Crystal  Symmetry  Method  Result
CaTi(BO3)2  R-3  r2SCAN  in-plane (ab) hole effective mass 1.6 m_0; m*h,∥c 5.7 m_0
GaPCl  R-3m  r2SCAN+rVV10  in-plane (ab) hole effective mass 0.53 m_0; m*h,∥c 15 m_0
InCr3Te3  P6_3/m  r2SCAN  in-plane (ab) hole effective mass 6.5 m_0; m*h,∥c 1.2 m_0
Ho2(C2O4)(HPO3)2·4H2O  P-1  r2SCAN  effective mass of holes at 10° to the c-axis 5.3 m_0; effective mass of holes in a direction inclined at 26° to [1−1−1] 30 m_0
dolomite-type BaTi(BO3)2  -  r2SCAN  in-plane (ab) hole effective mass 1.7 m_0; m*h,∥c 19 m_0
Fr3Na2F5  I4/mmm  r2SCAN  in-plane (ab) hole effective mass 1.3 m_0
Tl2Zr(BO3)2  R-3m  r2SCAN+rVV10  in-plane (ab) hole effective mass 1.5 m_0; m*h,∥c 9.4 m_0
CsCrGeTe3  P2_1/m  r2SCAN+rVV10  effective mass of holes in the b direction 0.29 m_0; effective mass of holes in a direction inclined at 3° to [101] 1.5 m_0; effective mass of holes in a direction inclined at 9° to [10−1] 15 m_0
TlPb2InF8  P2/m  r2SCAN  mh at 3° to [100] 1.7 m_0; effective hole mass along a direction tilted 3° from the normal to the a–b plane 28 m_0; effective mass of holes in the b direction 44 m_0
LiMnPuO6  P-31c  r2SCAN  in-plane (ab) hole effective mass 8.4 m_0; m*h,∥c 5.9 m_0
Ag2B2Se3S  C2  r2SCAN  effective mass of holes in the b direction 0.76 m_0; effective hole mass along the ab-plane normal 0.86 m_0; mh* (∥ a) 1.2 m_0
Tl3SBr  C2/m  r2SCAN+rVV10  effective hole mass along a direction tilted 4° from the normal to the a–b plane 0.85 m_0; effective mass of holes in the plane normal to that direction 0.35 m_0
ordered RbBr0.4Cl0.6  C2/m  r2SCAN+rVV10  effective mass of holes in the b direction 1.5 m_0; mh* (∥ a) 6.5 m_0; effective hole mass along the ab-plane normal 23 m_0
Na3Rh3TiS8  R-3m  r2SCAN  in-plane (ab) hole effective mass 2.8 m_0; m*h,∥c 2.0 m_0
Cs4AuSF  I4mm  r2SCAN+rVV10  in-plane (ab) hole effective mass 5.1 m_0
KSn2Se4  Cm  r2SCAN+rVV10  effective mass of holes in a direction inclined at 18° to [101] 1.6 m_0; effective mass of holes in the b direction 5.4 m_0; effective mass of holes in a direction inclined at 10° to [10−1] 6.1 m_0